With r2SCAN+rVV10, we obtain for the (010) 180° domain wall in orthorhombic Pca21 ZrO2 (locally Pbca wall with reversed tetragonal pattern and polar layers in register, biaxial strain +2% across the polar axis) a mean bond length of Zr (inside a domain) of 2.181 Å, a mean bond length of Zr (at the wall) of 2.177 Å and a mean bond length of Zr (at the moving wall's transition state) of 2.169 Å.